Formula & System & Functional & Remark & log10(k/s⁻¹) from the adsorbed state at 250 °C \\
\hline
α-cristobalite SiO$_{2}$(101) slab with 4.9 Si-H terminations per nm² of surface & reaction aniline → NHPh* + H* (by N-H scission, opening one of the surface's Si-O bonds), 1.63 nm² cell, gas at 10 Pa & transition-state theory on HSE06-D3(BJ)//r²SCAN+rVV10 & r2SCAN+rVV10 missed its lab check on sticking probabilities; with estimated vibrations & -6.4 \\
amorphous Si$_{3}$N$_{4}$ surface with 4.3 NH$_{2}$ nm⁻² and 4.3 NH nm⁻² & reaction [C2H3O2]* + Ru(acac)3 → acac* + [C2H3O2]Ru(acac)2 (Ru(acac)3 = tris(acetylacetonato)ruthenium) at a full inhibitor layer of acetic acid (bound by AcOH + NH2* → C2H3O2* + NH3; 4.3 per nm²), less one molecule per cell,, 1.16 nm² cell, gas at 10 Pa & transition-state theory on optB88-vdW//r²SCAN+rVV10 & not checked against measurements; its edge-sharing tetrahedra may be unusually reactive; one patch of a glass that a learned potential made; the slab has a lower form; with estimated vibrations & -21.8 \\
OH-terminated amorphous HfO$_{2}$ (6.7 OH nm⁻²) & reaction O-H* + Ru(EtCp)2 → O-Ru(EtCp)* + EtCpH (Ru(EtCp)2 = bis(ethylcyclopentadienyl)ruthenium) at a full inhibitor layer of butylphosphonic acid (bound by BuPO3H2 + OH* → PC4H10O3* + H2O; 3.3 per nm²), 1.19 nm² cell, gas at 10 Pa & transition-state theory on HSE06-D3(BJ)//r²SCAN+rVV10 & not checked against measurements; one patch of a glass that a learned potential made; with estimated vibrations & -25.3 \\
OH-terminated amorphous Al$_{2}$O$_{3}$ (7.2 OH nm⁻²) & reaction O-H* + Ru(tmm)(CO)3 → O-Ru(CO)3(tmm·H)* (Ru(tmm)(CO)3 = tricarbonyl(trimethylenemethane)ruthenium) at a full inhibitor layer of acetic acid (bound by AcOH + OH* → C2H3O2* + H2O; 5.4 per nm²), less one molecule per cell,, 1.11 nm² cell, gas at 10 Pa & transition-state theory on ωB97M-V//r²SCAN+rVV10 & not checked against measurements; one patch of a glass that a learned potential made; the reference layer relaxed to a lower form; the slab has a lower form; with estimated vibrations & -4.2 \\
bare W(110) & reaction [S]* + AlMe3 → Me* + [S]AlMe2* (AlMe3 = trimethylaluminium) at a full inhibitor layer of butanethiol (bound by BuSH → C4H9* + S* + ½ H2; 2.7 per nm²), 1.48 nm² cell, gas at 10 Pa & transition-state theory on optB88-vdW//r²SCAN+rVV10 & not checked against measurements; with estimated vibrations & 1.7 \\